According to DFT-HSE06, Ti7Be4PbBa7O26 (No. 8) has a calculated Eg of 3.50 eV. According to DFT-HSE06, InLiP (No. 194) has a calculated Eg of 1.21 eV. At the rev-vdW-DF2 level, Cs4Ba3Bi(CO3)4SeF3 (Pmm2) shows a calculated Eg of 0.97 eV. According to DFT-r2SCAN, SnZn6Nd2Ge2 (No. 38) (remark: 4f levels left out) has a calculated Eg of 0.00 eV. According to DFT-HSE06, MnLiO4 (No. 63) has a calculated Eg of 2.64 eV. At the rev-vdW-DF2 level, BiLa2NaSe2 (No. 164) (remark: without spin-orbit coupling) shows a calculated Eg of 0.17 eV. At the DFT-HSE06 level, GaGe2Si4As (No. 82) shows a calculated Eg of 0.76 eV. At the DFT-HSE06 level, Al2SiTe (No. 122) shows a calculated Eg of 1.59 eV.